Calculated properties

Task: estimate the PBEsol + non-self-consistent spin-orbit coupling on rescaled r2SCAN geometries result for a freestanding (101) thin film (t = 1.26 nm) of Ru<sub>2</sub>Al<sub>3</sub> [I4/mmm] (21 atomic layers, both faces Al-terminated and cut 0.58 Å above the next Al layer, 300 K, current along [010]) (remark: not checked against measurements).
Answer: ballistic conductance per width 8.54 G₀/nm, ballistic conductance per cross-sectional area 0.525 ×10¹⁵ S/m², ratio to the bulk's ballistic conductance per area 1.07 and ratio to the bulk's conductivity (at the same constant relaxation time) 0.778

Task: estimate the DFT-r2SCAN result for an Rh atom inserted into amorphous GeS<sub>2</sub> (charge -1, mean over cells' lowest sites) (remark: a learned potential made the glass; the guest binds to a flaw of the glass in some cells).
Answer: Bader charge of Rh 0.09 e and net spin moment 0.0 μB

Task: estimate the r2SCAN+rVV10 result for the reaction Si-CH3 + HBr → Si-Br + CH4 of one molecule with one Si-CH3 bond in hydrogenated amorphous silicon carbide (SiC:H) with 42% H (modelled as Si40C44H60) (at one 1.88 Å bond picked for a low transition state, with the attacked Si bonded to 4 C, and the leaving C to 3 H and 1 Si at angles of 106°, 108° and 120° to the bond) (remark: not checked against measurements; the glass is a bond-switching model).
Answer: energy of the molecule beside the bond before it reacts (relative to the free gas and the empty glass) 0.58 eV

Task: estimate the HSE06 on r2SCAN geometries result for an O atom (bonded to 3 In; 2.59 Å from the defect) at an O vacancy holding two H (charge 0; as two H on metals; the missing O was bonded to 1 In and 2 Ga; nearest metals Ga at 2.0 Å, Ga at 2.1 Å, In at 2.4 Å, In at 2.9 Å and Ga at 3.6 Å) in amorphous In-Ga oxide (In:Ga = 2:1) (remark: such values missed their lab check; a learned potential made the glass).
Answer: quadrupole coupling C_Q of ¹⁷O 6.26 MHz